Computed values

Formula & Symmetry & System & Theory & Computed widest band gap in the vicinity of the Fermi level [eV] & Computed energy gap between occupied and unoccupied states [eV] \\
\hline
Rh5Nb4As5 & I-4 & Se-for-As substitution (8-fold site), 1 in every 15 substituted & rev-vdW-DF2 & 0.779 & 0.000 \\
double perovskite NbScSr2O6 & P21/c & - & mTASK & 4.308 & 4.308 \\